First-principles data

At the DFT (LDA) level, SnPtSe4 (space group No. 10) (remark: doubtful: it includes the strain energy of another functional's geometry) shows a formation enthalpy of -0.38 eV per atom.

At the DFT-PBEsol level, MoAu7 (space group No. 225) shows a formation enthalpy of 0.25 eV per atom.

According to DFT-PBEsol, In3P2As (space group No. 9) has a formation enthalpy of -0.20 eV per atom.

According to DFT-PBEsol, TaHfSi2 (space group R-3m) has a formation enthalpy of -0.36 eV per atom.

At the MACE-MPA-0 (machine-learned potential) level, InGaN2 (space group No. 160) shows a formation enthalpy of -0.17 eV per atom.

At the PET-OMat-S (machine-learned potential) level, MoRuSi (space group No. 216) shows a formation enthalpy of -0.22 eV per atom.

At the PET-OMat-S (machine-learned potential) level, Na4Mn4PAs3 (space group Pmm2) shows a formation enthalpy of -0.36 eV per atom.

According to PET-OMat-S (machine-learned potential), Fe5Co3Pt2 (space group R-3m) has a formation enthalpy of -0.04 eV per atom.

According to DFT-PBE, CoNi2Zr4P8 (space group No. 115) has a formation enthalpy of -0.98 eV per atom.

At the r2SCAN+rVV10 level, InAlAsSb (space group No. 160) (remark: doubtful: it includes the strain energy of another functional's geometry) shows a formation enthalpy of -0.26 eV per atom.

At the PET-MAD-S 1.6 (machine-learned potential) level, CsPbSnI5 (space group No. 69) shows a formation enthalpy of -1.08 eV per atom.

According to RPBE, InGaTe2 (space group No. 166) (remark: doubtful: it includes the strain energy of another functional's geometry) has a formation enthalpy of -0.23 eV per atom.

At the DFT (LDA) level, PbGe9 (space group R3m) shows a formation enthalpy of 0.09 eV per atom.

At the SevenNet-l3i5 (machine-learned potential) level, SrAu2As2 (space group P4/nmm) shows a formation enthalpy of -0.50 eV per atom.

According to WC, CoNiGeSi (space group No. 25) (remark: doubtful: it includes the strain energy of another functional's geometry) has a formation enthalpy of -0.31 eV per atom.

According to DFT-r2SCAN, hexagonal Rb3Bi (space group P63/mmc) has a formation enthalpy of -0.38 eV per atom.

At the DFT (LDA) level, Na3PS2Se2 (space group No. 42) shows a formation enthalpy of -0.87 eV per atom.

At the DFT-PBE level, MgZn2S3 (space group No. 8) (Cm order) (remark: doubtful: it includes the strain energy of another functional's geometry) shows a formation enthalpy of -0.98 eV per atom.

According to r2SCAN+rVV10, WRe3O12 (space group Pmm2) (remark: doubtful: it includes the strain energy of another functional's geometry) has a formation enthalpy of -1.76 eV per atom.

At the SCAN level, Hf4CAs4 (space group No. 139) (remark: doubtful: it includes the strain energy of another functional's geometry) shows a formation enthalpy of -0.42 eV per atom.

Experiment gives TiN (Fm-3m) a formation enthalpy of -336 kJ/mol (NaCl type, 298 K). According to SCAN, rock-salt titanium(III) nitride (space group No. 225) has a formation enthalpy of -1.93 eV per atom.

At the PET-OMAD-S (machine-learned potential) level, TaNb5N6 (space group No. 8) shows a formation enthalpy of -1.33 eV per atom.

At the DFT (LDA) level, TaW (space group No. 65) shows a formation enthalpy of -0.08 eV per atom.

At the DFT-PBE level, IrCoSi2 (space group No. 123) shows a formation enthalpy of -0.33 eV per atom.

According to PET-OMat-S (machine-learned potential), YScIn2N4 (space group No. 5) has a formation enthalpy of -0.77 eV per atom.

At the DFT-PBE level, Cs2SnBrI5 (space group I4mm) (remark: doubtful: it includes the strain energy of another functional's geometry) shows a formation enthalpy of -1.08 eV per atom.

At the DFT-PBEsol level, an ultrathin sheet of scandium trichloride (ScCl3) shows a formation enthalpy of -2.18 eV per atom.

According to r2SCAN+rVV10, ZrSi3C2Ge2 (space group No. 156) (remark: doubtful: it includes the strain energy of another functional's geometry) has a formation enthalpy of 0.11 eV per atom.

According to DFT-PBE, Au3InBi4 (space group P-3m1) (remark: doubtful: it includes the strain energy of another functional's geometry) has a formation enthalpy of -0.01 eV per atom.

At the DFT-PBE level, LiNa5S6 (space group No. 38) (remark: doubtful: it includes the strain energy of another functional's geometry) shows a formation enthalpy of -0.83 eV per atom.

According to r2SCAN+rVV10, Li2CrSe2 (space group No. 115) (remark: doubtful: it includes the strain energy of another functional's geometry) has a formation enthalpy of -1.01 eV per atom.

According to AM05, B6AsSb5 (space group P3m1) (remark: doubtful: it includes the strain energy of another functional's geometry) has a formation enthalpy of 0.34 eV per atom.